Computed values

Task: estimate the GGA-PBEsol result for a neutral Li interstitial in MnO2 in Pnnm (24-atom cell, from the pure elements).
Answer: formation energy -2.05 eV

Task: estimate the r²SCAN result for the (1 0 0) facet of Ca-Sc-Pd compound CaSc2Pd2 in P4/mbm (3.9 Å slab).
Answer: mean distance to the nearest neighbour 2.668 Å, distance between the film's outermost nuclei 2.575 Å and shortest distance between two atoms 2.642 Å

Task: estimate the HISS result for the (110) surface of Hf3ZrCo2 in Pmc21 (11.4 Å film).
Answer: calculated band gap 0.00 eV

Task: estimate the r²SCAN result for an As substitutional on Si (6-fold site) in zirconium silicide (Zr10Si7) in P-31m (1 of 21 replaced).
Answer: density of states within about 0.4 eV of the Fermi level 0.541 states/eV per atom

Task: estimate the HSE result for a (11-20)-oriented Hf2PSe surface in R3m (3.6 Å slab) (remark: doubtful).
Answer: density of states within about 0.2 eV of the Fermi level 0.210 states/eV per atom

Task: estimate the r²SCAN+SOC result for the La-Ir-Sn compound La5Ir2Sn in Fmmm.
Answer: density of states within about 0.4 eV of the Fermi level 0.880 states/eV per atom

Q: What does HSE give for palladium platinum nickel telluride (PdPtNiTe6) in P312 (remark: doubtful: it includes the strain energy of another functional's geometry)?
A: The energy of mixing from Pd2NiTe6 and Pt2NiTe6 in the P-31m structure is 1.943 meV/atom.

Q: What does r²SCAN+rVV10 give for a neutral Nb-site vacancy in strontium niobium oxide (SrNbO3) in R-3c (40-atom cell, chemical potentials of the pure elements) (remark: doubtful: it includes the strain energy of another functional's geometry)?
A: The formation energy is 2.00 eV.

Task: estimate the N12 result for LiRhSe2 in P-3m1.
Answer: elastic constant C13 37.93 GPa, elastic constant C33 66.67 GPa, elastic constant C44 32.92 GPa, Poisson's ratio (Hill average) 0.261, longitudinal speed of sound in a polycrystal 4.145 km/s and transverse speed of sound in a polycrystal 2.358 km/s

Q: What does HSE give for the (10-10) facet of Nb-Ru compound Nb2Ru in P-3m1 (3.9 Å slab)?
A: The work function is 4.01 eV.

Task: estimate the optB88-vdW result for the (0001) surface of Pt2AuTe3 in P-3m1 (15.3 Å film) (remark: doubtful: it includes the strain energy of another functional's geometry).
Answer: surface energy 0.37 J/m2

Task: estimate the N12 result for the Pt-Ni compound PtNi6 in R-3.
Answer: calculated band gap 0.00 eV